Calculated properties

* ordered Sn₀.₅Ge₀.₅ (space group R3̄m), Sb replacing Sn, sublattice concentration 1/14: DFT-PBEsol cell parameter a 4.323 Å, lattice constant c 21.43 Å, doped-site bond distance d_avg, averaged over the 4 nearest neighbours 2.763 Å, volumetric strain based on volume per atom 0.428 %
* Al₄PAs₂Sb (space group P4̄2m): DFT (r2SCAN) cell parameter a 5.754 Å, lattice constant c 5.749 Å
* TaWS₄ (space group Pm): r2SCAN+D3(BJ) cell parameter a 5.649 Å, lattice parameter b 3.251 Å, lattice constant c 6.349 Å, mass per unit volume 7.356 g/cm3, mean NN distance 2.420 Å, β (conventional cell) 107.4 deg
* HfTaC₂ (space group P4/mmm): DFT-PBEsol cell parameter a 3.196 Å, lattice constant c 4.508 Å, mass per unit volume 13.83 g/cm3, mean NN distance 2.254 Å, minimum atomic pair distance r_min 2.254 Å [observed: Ta0.5Hf0.5C (alloy, rock salt, Fm-3m): density = 13.6 g/cm³ (X-ray diffraction)]
* Mo4S7Se (space group P3m1), Fe substituting for Mo (site 3 of 4), 1 in 16: PBE+D3(BJ) cell parameter a 3.162 Å, lattice constant c 24.30 Å, doped-site bond distance d_avg, averaged over the 6 nearest neighbours 2.376 Å, volumetric strain based on volume per atom -0.308 %
* NbMoS2Se2 (space group P-6m2), Fe substituting for Mo, 1 in 4: PBE+D3(BJ) cell parameter a 3.284 Å, lattice constant c 12.10 Å, doped-site bond distance d_avg, averaged over the 6 nearest neighbours 2.431 Å, volumetric strain based on volume per atom -1.199 %
* Zn₂Al₅ (space group C2/m): DFT-PBE cell parameter a 9.449 Å, lattice parameter b 2.881 Å, lattice constant c 8.370 Å, β (conventional cell) 95.72 deg
* Ge₂Si (space group C2/m), Al replacing Si, Al doping level: 12.5%: DFT-PBEsol cell parameter a 13.19 Å, lattice parameter b 3.968 Å, lattice constant c 5.604 Å, doped-site bond distance d_avg, averaged over the 4 nearest neighbours 2.450 Å, volumetric strain based on volume per atom 0.950 %
* silica (space group P6₃22), Al replacing Si, sublattice concentration 1/12: DFT-PBEsol cell parameter a 5.114 Å, lattice constant c 8.633 Å, doped-site bond distance d_avg, averaged over the 4 nearest neighbours 1.737 Å, volumetric strain based on volume per atom 2.546 %
* LiCl (space group R-3m), under +1% of biaxial strain in the (111) plane: DFT-PBEsol cell parameter a 3.614 Å, lattice constant c 8.719 Å
* ordered MoS₀.₅Se₁.₅ (space group P3m1), Sb replacing Se (site 2 of 3), sublattice concentration 1/12: PBE+D3(BJ) cell parameter a 3.245 Å, lattice constant c 12.63 Å, doped-site bond distance d_avg, averaged over the 3 nearest neighbours 2.763 Å, volumetric strain based on volume per atom 0.603 %
* rock-salt HfN (space group Fm-3m): DFT (LDA) cell parameter a 4.468 Å, mass per unit volume 14.34 g/cm3, mean NN distance 2.234 Å, mean Hf–neighbor distance (6 nearest neighbors) 2.234 Å [observed: a = 4.526 Å (cubic), density = 14 g/cm³ (theoretical density)]
* BeCo (space group Pm-3m): DFT (r2SCAN) cell parameter a 2.574 Å [observed: a = 2.606 Å (CsCl type)]
* ordered Zr₀.₅Hf₀.₅Si (space group P2₁/m): DFT-PBEsol cell parameter a 5.240 Å, lattice parameter b 3.766 Å, lattice constant c 6.884 Å, mass per unit volume 7.969 g/cm3, mean NN distance 2.577 Å, β (conventional cell) 90.20 deg
* copper diselenide (space group Pnnm), In replacing Cu, sublattice concentration 1/8: DFT-PBEsol cell parameter a 5.024 Å, lattice parameter b 6.188 Å, lattice constant c 3.780 Å, doped-site bond distance d_avg, averaged over the 6 nearest neighbours 2.749 Å, volumetric strain based on volume per atom 3.796 %
* Hf2TiS3Se3 (space group P3m1), P substituting for S (site 2 of 3), 8.33% P: PBE+D3(BJ) cell parameter a 3.586 Å, lattice constant c 17.34 Å, doped-site bond distance d_avg, averaged over the 3 nearest neighbours 2.553 Å, volumetric strain based on volume per atom -1.049 %
* MoSn2S6 (space group R-3): rev-vdW-DF2 cell parameter a 6.396 Å, lattice constant c 16.47 Å, mass per unit volume 4.489 g/cm3, mean NN distance 2.466 Å, mean interlayer d-spacing 5.490 Å
* GaAl₅N₃As₃ (space group P3m1): DFT (r2SCAN) cell parameter a 3.556 Å, lattice constant c 17.47 Å
* InAu₂Bi (space group P6̄m2): DFT (r2SCAN) cell parameter a 4.453 Å, lattice constant c 5.620 Å
* WMoO6 (space group P4/n), N substituting for O (next to 1 Mo), 8.33% N: DFT-PBEsol cell parameter a 5.325 Å, lattice constant c 7.937 Å, avg. dopant–NN distance 1.749 Å, volumetric strain based on volume per atom 4.411 %
* BiSbTe₃, sheet: DFT-PBEsol cell parameter a 4.278 Å, lattice parameter b 7.425 Å, thickness t measured between outermost atomic centres 7.465 Å
* ScVAl₂ (space group Pmmm): DFT-PBEsol cell parameter a 2.821 Å, lattice parameter b 3.913 Å, lattice constant c 5.851 Å, mass per unit volume 3.853 g/cm3, mean NN distance 2.691 Å, minimum atomic pair distance r_min 2.602 Å
* ordered Hf₀.₅Ti₀.₅N (space group P4/mmm): DFT (r2SCAN) cell parameter a 3.112 Å, lattice constant c 4.394 Å
* ordered PbS₀.₅Te₀.₅ (space group R3̄m), Bi replacing Te, sublattice concentration 1/7: DFT-PBEsol cell parameter a 4.359 Å, lattice constant c 21.36 Å, doped-site bond distance d_avg, averaged over the 6 nearest neighbours 3.188 Å, volumetric strain based on volume per atom -0.096 %